[PET-OMat-S (machine-learned potential)] HfCrAl6 (P4/mmm), neutral Cr-on-Hf antisite defect (Cr_Hf), relative to the pure elements, supercell of 32 atoms: defect formation energy = 1.11 eV
[PET-OMAD-S (machine-learned potential)] AlB2P2Sb (P3m1): shear modulus (Hill average) = 61.40 GPa, Young's modulus (Hill average) = 154.2 GPa, Poisson's ratio (Hill average) = 0.256, longitudinal speed of sound in a polycrystal = 6.930 km/s, transverse speed of sound in a polycrystal = 3.970 km/s, elastic Debye temperature = 515.8 K
[rev-vdW-DF2] SnSi6C (Cm), (0 1 0) facet, 3.6 Å thick film: ionization energy = 4.91 eV
[AM05] SnPtO4 (Cmmm): volume = 11.7 Å³/atom